Compound, Symmetry, Case, Method, Remark, Result
Al2Zr2S2F7, I4/mmm, (001) surface, r2SCAN, -, surface energy 0.86 J m⁻²
Hf4Tl2C3, #12, -, r2SCAN, -, calculated density 13.07 g/cm³; ΔE vs. competing phases 82 meV atom⁻¹; E_coh per atom 6.57 eV atom⁻¹; D(EF) 0.49 per eV per atom
ZrPt5Si, #123, -, r2SCAN, -, calculated VBM–CBM gap 0.00 eV
LiNi4Co4Ga3O16, #5, -, r2SCAN, the magnetic order is undecided, largest atomic magnetic moment 1.56 μB; saturation magnetization 0.26 T; energy by which FM order is favored over the best competing order -1.3 meV per magnetic atom
CsGaSb4Si2S12, #112, -, r2SCAN, -, formation energy per atom -0.64 eV atom⁻¹
Mg2MnN2, Immm, neutral Mg vacancy, r2SCAN+rVV10, -, total magnetic moment difference (cell with one vacancy minus perfect cell) 0.10 μB
TiIrGe, #216, -, r2SCAN, -, magnetization M 0.29 μ_B/atom
BaIn2SiS6, #144, -, HSE06+D3, -, magnetization M 0.00 μ_B/atom
HfGeO4, I41/a, -, G0W0@r2SCAN, -, "calculated minimum direct gap minus fundamental gap from G0W0, excluding exciton binding 0.12 eV"
CaCo3Ti4O12, #204, "ion: O, by: vacancy, directions: 3", "r2SCAN+U (on a learned potential's structures, which DFT didn't relax again where its forces were small, with any size correction from that potential's own relaxations)", -, 3D O vacancy migration barrier 0.82 eV
Ra2GeO4, #12, -, r2SCAN, -, atomic volume 18.4 A^3/atom
santarosaite (CuB2O4), -, -, r2SCAN+U, the magnetic order is undecided, largest atomic magnetic moment 0.73 μB; saturation magnetization 0.13 T; energy by which FM order is favored over the best competing order -3 meV per magnetic atom
Sb2SiO5, #36, -, HSEsol, -, atomic volume 22.4 A^3/atom
Li2Ti2Ge2O9, P-3c1, -, r2SCAN, -, calculated density 4.48 g/cm³; ΔE vs. competing phases 75 meV atom⁻¹; E_coh per atom 5.53 eV atom⁻¹
Sr3SbBr3, I4132, -, r2SCAN, -, atomic volume 38.6 A^3/atom
Ni2GeSb, #59, -, r2SCAN, -, formation energy per atom -0.23 eV atom⁻¹
La2Pd12Au5, #166, -, r2SCAN, -, magnetization M 0.00 μ_B/atom
BiCuF8, P-1, -, HSE06+D3, -, calculated direct band gap 1.57 eV; calculated density 4.76 g/cm³; ΔE vs. competing phases 70 meV atom⁻¹
Cd3SiO4F2, Pnma, Br on O's site, a hydrogen-like model (on r2SCAN's band mass), a hydrogen-like estimate, donor level below the CBM 0.06 eV; distance of the deepest charge transition level from the closer band edge 0.06 eV
Na7CaSi8O7N9, #1, -, QSGW, -, smallest direct gap from quasiparticle self-consistent GW 6.76 eV
K4SnF3, #217, -, r2SCAN, -, calculated density 2.89 g/cm³; ΔE vs. competing phases 83 meV atom⁻¹; E_coh per atom 3.37 eV atom⁻¹
Zr2VAl3, R-3m, (11-23) surface, r2SCAN, -, work function 4.05 eV
MnScTiO4(101) slab, #74, -, r2SCAN, -, surface energy 1.31 J m⁻²
WSi2N4, #194, -, HSE06, -, calculated direct band gap 2.99 eV; calculated band-gap energy (incl. SOC) 2.56 eV
Ni3Al2Si, #164, interstitial hydrogen atom, PBEsol, -, binding energy of a single interstitial H atom -0.81 eV; ΔV_rel(H_i) 3.8 Å3; ΔM_tot of the cell on adding one H atom 0.00 μB
BaAlAsO, #63, -, r2SCAN, -, calculated density 5.04 g/cm³; ΔE vs. competing phases 118 meV atom⁻¹; E_coh per atom 4.85 eV atom⁻¹
InGa2P3, Cc, start: r²SCAN, GW (G0W0@r2SCAN), -, calculated VBM–CBM gap 2.24 eV
CuMg8Ni15O24, #35, -, r2SCAN+U, -, atomic volume 9.2 A^3/atom
Nb2Au2C, #164, -, r2SCAN, -, calculated density 12.51 g/cm³; ΔE vs. competing phases -6 meV atom⁻¹; E_coh per atom 5.83 eV atom⁻¹; D(EF) 0.57 per eV per atom
Sr2CdS3(11-1) slab, #10, -, r2SCAN+rVV10, -, surface energy 0.63 J m⁻²
Sc3Zr6Hg4B16, #156, -, r2SCAN, -, elongation of the Wulff shape 1; equilibrium morphology flatness 6.8; Wulff area ratio A_{hkl}/A_total for the dominant form 76 %; Wulff-averaged surface energy 0.83 J m⁻²
LuSiBO5, #14, "ion: Cu, by: interstitial, directions: 1", a learned potential (on structures that it relaxed and DFT didn't), -, MLFF-predicted migration energy Em of Cu_i along the easiest route 3.73 eV